Calculated properties

| formula | space group | system | method | result |
|---|---|---|---|---|
| MoTeSe | P-3m1, no. 164 | - | r2SCAN+D4 | largest principal value of the r2SCAN BTE lattice thermal conductivity tensor at 300 K 31.88 W/(m·K) |
| lead platinum oxide Pb2PtO4 | P4_2/mbc, no. 135 | - | DFT (r2SCAN) | largest principal value of the r2SCAN BTE lattice thermal conductivity tensor at 300 K 3.83 W/(m·K) |
| lithium indium sulfide Li5InS4 | Pmmn, no. 59 | - | r2SCAN+rVV10 | largest principal value of the r2SCAN BTE lattice thermal conductivity tensor at 300 K 3.64 W/(m·K) |
| CuRhS2O8 | C2/m, no. 12 | - | DFT (r2SCAN) | largest principal value of the r2SCAN BTE lattice thermal conductivity tensor at 300 K 2.59 W/(m·K) |
| TaI2Br2 | Immm, no. 71 | - | r2SCAN+rVV10 | largest principal value of the r2SCAN BTE lattice thermal conductivity tensor at 300 K 3.85 W/(m·K) |
| CuMg2GaSe4 | I-42m | - | r2SCAN+rVV10 | largest principal value of the r2SCAN BTE lattice thermal conductivity tensor at 300 K 6.23 W/(m·K) |
| ordered Cd0.75Zn0.25S | I-42m, no. 121 | temperature: 300, grain: 20 | DFT (r2SCAN) | largest principal value of the r2SCAN BTE lattice thermal conductivity tensor at 300 K 9.66 W/(m·K); average lattice thermal conductivity κL at 300 K without isotope scattering (Boltzmann transport equation, r2SCAN) 9.78 W/(m·K); τ_4ph⁻¹/τ_tot⁻¹ for heat-carrying modes (r2SCAN-BTE, T = 300 K) 24.9 %; thermal-conductivity-weighted median phonon mean free path at 300 K from r2SCAN BTE calculations 169.5 nm; aa component of the lattice thermal conductivity tensor at 300 K (BTE with r2SCAN force constants) 9.66 W/(m·K); b-axis lattice thermal conductivity at 300 K from the Boltzmann transport equation with r2SCAN 9.66 W/(m·K) |
| RaNb2O6 | C2221 | - | DFT (r2SCAN) | largest principal value of the r2SCAN BTE lattice thermal conductivity tensor at 300 K 2.38 W/(m·K) |
| ordered Hf0.875Ti0.125O2 | P1, no. 1 | - | DFT (r2SCAN) | largest principal value of the r2SCAN BTE lattice thermal conductivity tensor at 300 K 5.47 W/(m·K) |
| BeSnAsP | Cc | - | DFT (r2SCAN) | largest principal value of the r2SCAN BTE lattice thermal conductivity tensor at 300 K 29.37 W/(m·K); increase in κL from natural abundance to isotopically pure at 300 K in r2SCAN 6.6 % |
| Rb2SiAs2 | Ibam, no. 72 | - | DFT (r2SCAN) | largest principal value of the r2SCAN BTE lattice thermal conductivity tensor at 300 K 2.47 W/(m·K) |
| ZnGaPS | R3m | - | r2SCAN+rVV10 | largest principal value of the r2SCAN BTE lattice thermal conductivity tensor at 300 K 35.47 W/(m·K) |